Compound  Method  Work of separation [J/m²]  Shortest distance across [Å]  Interface dipole [eV]
tetragonal K2PtCl4 (100) on trigonal La2O3 (0001)  r²SCAN+rVV10  0.254  2.84  -1.23